{"compound": "Sc4Ru3Pd", "space_group": "I41/amd", "method": "DFT-PBEsol", "density of states within about 0.4 eV of the Fermi level [states/eV per atom]": 0.587}
{"compound": "ZrIrCuAl", "space_group": "No. 216", "method": "DFT-PBEsol", "density of states within about 0.4 eV of the Fermi level [states/eV per atom]": 0.609}
{"compound": "VS", "space_group": "No. 63", "method": "vdW-DF-cx", "density of states within about 0.4 eV of the Fermi level [states/eV per atom]": 0.725}
{"compound": "MoGeO4", "space_group": "I41md", "method": "DFT-PBEsol", "density of states within about 0.4 eV of the Fermi level [states/eV per atom]": 0.330, "spin polarisation near the Fermi level [%]": 7.82, "largest spin moment on one atom [μB]": 1.335}